Within RPBE, Ca2Pt7InAs3(116) (#119) (remark: on (116)) is found to have an activation barrier Ea for dissociating gaseous O2 on the surface, calculated with the RPBE functional of 0.00 eV.
Within r²SCAN+rVV10, CuIn8As7S32 (#82) is found to have a mass per unit volume of 3.53 g cm⁻³, an energy relative to the most stable decomposition products of 156 meV atom⁻¹ and a cohesive energy (E_coh) of 3.27 eV per atom.
He2Ba2CuScO4 (P4/mmm) was studied in DFT (r2SCAN), where its modulus of rigidity equals 34 GPa and its E-modulus equals 91 GPa.
Within r²SCAN+rVV10, strontium orthostannate (#138) is found to have a ΔEf of -2.72 eV per atom.
Hg2GeSe4 (I-4) was studied in DFT (r2SCAN), where its mass per unit volume equals 6.89 g cm⁻³, its energy relative to the most stable decomposition products equals -9 meV atom⁻¹ and its cohesive energy (E_coh) equals 2.43 eV per atom. As measured, it has a density of 7.231 g/cm³ (low-temperature tetragonal, calculated from lattice parameters, X-ray).
Y5Si3N9(110) (#64) was studied in DFT (r2SCAN), where its surface formation energy equals 1.60 J/m2.
Within DFT (r2SCAN), Mn3Pt(10-12) (#194) is found to have a vacuum work function of 3.93 eV.
HgIn4Te2Se (#8) was studied in r²SCAN+rVV10 (remark: no self-trapped carrier was found), where its self-trapping energy EST of a hole equals 0.00 eV.
Within DFT (r2SCAN), TaCo2B2(311) (#12) is found to have a vacuum work function of 4.54 eV.
Ag6HgSiSe6 (Pmn21) was studied in r²SCAN+rVV10, where its total magnetic moment per atom equals 0.00 μB per atom.
Within DFT (r2SCAN), La2RhAl4Si2 (#139) (remark: the magnetic order is undecided) is found to have a max. atomic moment of 0.12 μ_B, a magnetization of 0.05 T and an absolute value of the spin polarization at EF of 8 %.
Within DFT (r2SCAN), Mn3Co4Al (#139) is found to have a max. atomic moment of 3.01 μ_B, a magnetization of 1.54 T, an absolute value of the spin polarization at EF of 89 % and an energy gain of the FM state over the most stable alternative spin configuration of 95 meV per magnetic atom.
Within r²SCAN+rVV10, ZnInSbTe (R3m) is found to have a mass per unit volume of 5.63 g cm⁻³, an energy relative to the most stable decomposition products of 44 meV atom⁻¹ and a cohesive energy (E_coh) of 2.71 eV per atom.
Within r²SCAN+rVV10, Bi5Ru2O12 (#12) (remark: with spin-orbit coupling) is found to have an energy relative to the most stable decomposition products of 43 meV atom⁻¹.
Within DFT (r2SCAN), the (101) surface of Sm4Cu5P7 (I-42m) is found to have a surface formation energy of 0.91 J/m2.
Within DFT (LDA), Hf5N2(510) (#15) is found to have a vacuum work function of 4.17 eV.